{"compound": "Zn3Cd3SSe5", "space_group": "P3m1", "method": "PET-OMAD-S (machine-learned potential)", "volume [Å³/atom]": 24.6}
{"compound": "CaAg2O2", "space_group": "C2/c", "method": "GGA-PBE", "volume [Å³/atom]": 18.8}
{"compound": "Nb2LiKO6", "space_group": "R3", "method": "optB88-vdW", "volume [Å³/atom]": 12.7}
{"compound": "PtCo3Fe2", "space_group": "Cmmm", "system": "uniaxial strain ∥ [001]: -3%", "method": "EAM (force field)", "volume [Å³/atom]": 11.4}